Simulation summary

- cesium gallium chloride CsGaCl3 (No. 2): SevenNet-l3i5 (machine-learned potential) (remark: without LO-TO splitting) maximum zone-center phonon frequency (no LO-TO splitting) 326 cm-1